Cr solute atom at the [001] symmetric tilt Σ5 (310) grain boundary in face-centred cubic Rh, substituting for Rh 2.3 Å from the boundary plane, one solute atom per 0.91 nm² / r²SCAN (remark: this method missed its lab check) / energy change on moving the solute from a substitutional site in bulk Rh to the segregation site: -0.01 eV